First-principles data

Q: What does SevenNet-l3i5 (machine-learned potential) give for Ba2ScC4 in I4/mmm?
A: The ΔE_f is 1.43 eV/atom.

Task: estimate the rMS-RPBEl result for ordered In0.6Al0.4P0.4Sb0.6 in R3m.
Answer: ΔE_f -0.17 eV/atom